DFT results

Calculations on the gas-phase dissociation NEt3 → CH3CH2N(CH2CH2)CH2CH3 + H (parent molecule: triethylamine) with r2SCAN-D4//ωB97X-D3(BJ) (remark: not checked against measurements) yield a 0 K bond dissociation energy of 4.04 eV.
Calculations on the surface step CH3CH* + O* → CH2CH* + OH* on the (111) face of iridium with harmonic transition-state theory on RPBE//rev-vdW-DF2 yield a log10 of the site-normalized forward rate constant in s⁻¹ at unit coverages, 200 °C of 2.4, a log10 of the site-normalized forward rate constant in s⁻¹ at unit coverages, 300 °C of 4.2, a log10 of the site-normalized forward rate constant in s⁻¹ at unit coverages, 400 °C of 5.5 and a log10 kb (s⁻¹ per site, unit coverages) at 300 °C of 4.9.
With ωB97M-V//ωB97X-D3(BJ), we obtain for the gas-phase ligand exchange BCl3 + BH3 → BHCl2 + BH2Cl (remark: not checked against measurements) an enthalpy of the singlet transition state for step 1 of 2 relative to the separated reactants at 298 K of -7.8 kJ mol⁻¹.
With PBE0-D3(BJ)//ωB97X-D3(BJ), we obtain for the gas-phase dissociative electron attachment e⁻ + SnBr2I → SnBr2⁻ + I (remark: not checked against measurements) a 0 K thermochemical threshold energy of -0.73 eV.